First-principles data

SnBi4O7 (space group P-3m1) / r2SCAN+rVV10 / formation energy per atom -1.01 eV per atom